Calculated properties

Formula, Case, Method, Fraction released [%]
cancrinite-type SiO2 at 6 bar and 480 K, "10% SF6/N2 mixture, pressure swing down to 0.02 bar", the DFT code (rVV10), 41.0